{"compound": "R-3m NaInS2(10-14) on F-43m GaAs(110)", "method": "r2SCAN+rVV10", "separation work [J m-2]": 0.503, "shortest film–substrate distance [Å]": 2.47, "interfacial dipole energy [eV]": -0.985}
{"compound": "Pt5Se4(001) on WC(10-11)", "method": "r2SCAN+rVV10", "separation work [J m-2]": 2.64, "shortest film–substrate distance [Å]": 2.45, "CPD [eV]": 0.969}